When Lu2S3 (lutetium(III) sulfide) [No. 62] is calculated with r2SCAN+rVV10, the net magnetic moment is 0.0 μB per atom.
When a (010)-oriented wolframite-type gallium tantalate surface is calculated with DFT (r2SCAN), the surface energy is 0.9 J/m².